DFT results

1. an intermediate of the gas-phase ligand exchange Ir(CH3)3F3 + Al(CH3)3 → Ir(CH3)4F2 + Al(CH3)2F, doublet, whose only reacting bonds are the old Al-C and the new Al-F, off the path: ωB97X-D3(BJ) r_Ir–F (bond cleaved in the reaction) 3.41 Å, Ir-F Mayer bond order (bond broken by the reaction) 0.03, r_Al–C (bond cleaved in the reaction) 2.36 Å, Al-C Mayer bond order (bond broken by the reaction) 0.45, Ir–C separation for the bond created by the reaction 4.69 Å, Ir-C Mayer bond order (bond formed by the reaction) 0.00